We ran DLPNO-CCSD(T)/CBS//B3LYP-D4 plus ωB97M-V/SMD solvation with no outer waters on [Ru(C2H4NO2)(H2O)4]⁺(aq) + C2H4NO2⁻(aq) ⇌ [Ru(C2H4NO2)2(H2O)2](aq) + 2 H2O (ligand, in any protonation state: glycinate) (remark: the same calculation in ωB97M-V/SMD missed its lab check; the method's mean absolute error on like measurements is 9.5 log units) and found that its log10 of the binding constant at 25 °C is 17.2.
When the band of the bend of OH bonded to Si (the 3rd highest in wavenumber of 6 such; one mode per cell) at the reacting site before the step Si-O-H* + HfCl4 → Si-O-HfCl3* + HCl (earlier: SiCl4 binds at O-H and loses Cl as HCl, then H2O replaces the grafted group's Cl with OH, releasing HCl (three times)) on α-cristobalite SiO2(101) with 4.9 single silanols per nm² (1.6 nm² cell) is calculated with PBEsol (remark: such values missed their lab check in r2SCAN+rVV10), the harmonic wavenumber is 1039 cm-1.
When an H atom (neighbours Ga at 1.63 Å (which has 4 O), Zn at 1.66 Å (3 O); nearest O at 2.37 and 2.52 Å; H at 2.03 Å) at an O vacancy holding two H (charge 0; as two H on metals; the missing O was bonded to 2 Ga and 2 Zn; nearest metals Zn at 1.9 Å, Ga at 2.0 Å, Ga at 2.1 Å, Zn at 2.4 Å and Zn at 3.4 Å) in a-InGaZnO (In:Ga:Zn = 1:3:2) is calculated with HSE06 on r²SCAN geometries (remark: such values missed their lab check, which had only other elements; a learned potential made the glass), the quadrupole coupling C_Q of ²H is 0.077 MHz and the field-gradient asymmetry η is 0.48.
We ran HSE06 on r²SCAN+rVV10 geometries on paired Si_Hf and V_O at the 180° DW on (100) in o-Hf0.5Zr0.5O2 (Pca2_1) (tetragonal mode reversed, polar layers unshifted, cations ordered in alternating (001) planes, net defect charge 0, positions (0, 0, 0) and (0.25, -0.25, 0.25) in the non-polar parent unit cell, O site with CN = 3, 51 Å² of wall per defect pair) (remark: not checked against measurements; the defect partly reverses its neighbours) and found that its size of its energy difference between the two domains is 0.031 eV.
When an O atom (bonded to 2 In and 2 Ga; 3.27 Å from the defect) at an O vacancy holding one H (charge -1; as H on metal; the missing O was bonded to 3 Ga; nearest metals Ga at 1.7 Å, Ga at 1.8 Å, Ga at 2.2 Å, In at 3.2 Å and Ga at 3.4 Å) in amorphous In-Ga oxide (In:Ga = 1:5) is calculated with r2SCAN (remark: such values missed their lab check; a learned potential made the glass; metals trap two of the electrons, and in HSE06 such forms are almost never as stable as charge +1), the quadrupole coupling C_Q of ¹⁷O is 1.02 MHz and the field-gradient asymmetry η is 0.38.
We ran HSE06 on nitrogen substituting for oxygen in amorphous indium zinc oxide with In:Zn = 1:1 (site-averaged value) (remark: a learned potential made the glass; not checked against measurements, and a related check on crystals missed; the sites that gave a value needn't be typical) and found that its reaction energy of filling the O vacancy (negative if favourable) (from ½N2, charge 0 when empty and -1 when filled, Fermi level at the conduction band minimum) is 1.06 eV.
We ran HSE06 on a threefold-coordinated Ge with a dangling bond, bonded to two Ge and one Si, near the interface of SiO2 on strain-relaxed Si0.25Ge0.75(001) (0.5 Å into the Si0.25Ge0.75 from interface 2, total charge 0, reaction: Ge• + HCl → Ge-Cl + H) (remark: one path at one site in one model; the released atom ends up bonded, not free; an end point may not be fully relaxed; more than one step, with one saddle converged; the path dips below its start; the reactants have a lower arrangement; not checked against measurements) and found that its forward barrier is 0.24 eV.
We ran ωB97X-D3(BJ) on the gas-phase protonolysis TS for Mo(NH2)2Cl3 + NH3 → Mo(NH2)3Cl2 + HCl (doublet reaction channel) and found that its H-Cl distance (forming bond) is 1.50 Å and its H-Cl Mayer bond order (forming bond) is 0.62.